monoclinic BiIn$_3$SeTe$_5$ (Cm) | PBE+D3(BJ) | avg. 1NN shell distance (In site): 3.011 Å
In2SSeTe (R3m) | PBE+D3(BJ) (remark: doubtful: the result may have an error that comes from the set-up or the analysis) | avg. 1NN shell distance (In site): 2.778 Å
monoclinic AlIn$_3$O$_6$ (Pm) | PBEsol | avg. 1NN shell distance (In site): 2.185 Å
trigonal In$_3$NAsSb (P3m1) | PBEsol (remark: doubtful: the result may have an error that comes from the set-up or the analysis) | avg. 1NN shell distance (In site): 2.565 Å